cubic silicon (Fd$\bar{3}$m, no. 227), (211) cleavage, each fracture surface keeps part of the same atomic plane
functional: r2SCAN
remark: this cut was chosen for its relaxed work, and a flat one may break fewer bonds; on a k-mesh that may miss the band edges
calculated band gap at a rigid opening of 1.05 Å: 0.13 eV
calculated band gap at a rigid opening of 1.4 Å: 0.00 eV
calculated band gap at a rigid opening of 1.9 Å: 0.00 eV
calculated band gap at a rigid opening of 2.6 Å: 0.00 eV
calculated band gap at a rigid opening of 3.6 Å: 0.00 eV

aluminum nitride (P6$_{3}$mc, no. 186), ordered substitutional alloy with Ga occupying 1/2 of the Al sites, wurtzite, charge-neutral AlGaN$_{2}$ cell, space group P3m1, Ga occupying entire (0001) planes, (10$\bar{1}$0)[$\bar{1}$2$\bar{1}$0] shear with all other stress components relaxed
functional: r2SCAN
remark: on a k-mesh that may miss the band edges
calculated E$_{g}$ at a shear strain of 17.5% (highest filled to lowest empty state, 0 if the solute contributes carriers): 2.71 eV
calculated E$_{g}$ at a shear strain of 21% (highest filled to lowest empty state, 0 if the solute contributes carriers): 2.62 eV
calculated E$_{g}$ at a shear strain of 24.5% (highest filled to lowest empty state, 0 if the solute contributes carriers): 2.54 eV
calculated E$_{g}$ at a shear strain of 28% (highest filled to lowest empty state, 0 if the solute contributes carriers): 2.50 eV
calculated E$_{g}$ at a shear strain of 31.5% (highest filled to lowest empty state, 0 if the solute contributes carriers): 2.24 eV

Σ13 (320)[001] symmetric tilt grain boundary in rock-salt MgO
functional: HSE06
remark: from thin grains and few k-points, so it can be tenths of an eV off
calculated energy gap E$_{g}$: 5.28 eV
topmost occupied level with respect to the bulk VBM: 0.26 eV
E$_{LUL}$ − E$_{CBM}$,bulk: -1.01 eV

Σ5 (310)[001] symmetric tilt grain boundary in diamond-cubic Ge
functional: HSE06
remark: from thin grains and few k-points, so it can be tenths of an eV off
calculated energy gap E$_{g}$: 1.38 eV
topmost occupied level with respect to the bulk VBM: -0.33 eV
E$_{LUL}$ − E$_{CBM}$,bulk: 0.34 eV